Computed values

| Crystal | Space group | Case | Functional | Remark | Result | measured |
|---|---|---|---|---|---|---|
| hexagonal tantalum disilicide | - | (0001) surface, film 4.4 angstroms in thickness | DFT-PBE | - | WF 4.34 eV | TaSi2 (P6222): work function 4.71 eV (298 K) |
| Si2GeC | P-4m2 | - | WC | - | density of states within about 0.4 eV of the Fermi energy 0.191 states/eV per atom | - |
| IrRu3 intermetallic | Imm2 | - | DFT (LDA) | - | density of states within about 0.4 eV of the Fermi energy 0.820 states/eV per atom | - |
| Ga2S3 (gallium(III) sulfide) | R-3 | - | r2SCAN+rVV10 | - | calculated energy band gap 0.93 eV | Ga2S3 (Cc): band gap 2.8 eV |
| CaCrF4 | I4/mcm | neutral F vacancy, 24-atom cell | DFT (r2SCAN) | - | largest displacement magnitude among host-lattice atoms 0.130 Å | - |
| TiNbCo4 intermetallic | F-43m | neutral antisite Co on the Ti sublattice (CoTi), 24-atom supercell, elemental reference states | SevenNet-0 (machine-learned potential) | - | formation enthalpy 1.25 eV | - |
| MnI2 (manganese iodide) | P-3m1 | 2D sheet, 3 ML | DFT (LDA) | not the ground state | valence band maximum below the vacuum level 5.47 eV | - |
| B27 iron monoboride | - | (001) surface, film 8.0 angstroms in thickness | DFT-PBE | - | density of states within about 0.2 eV of the Fermi energy 0.646 states/eV per atom; spin polarization near the Fermi level -30.16 %; maximum local spin moment 2.041 μ_B | - |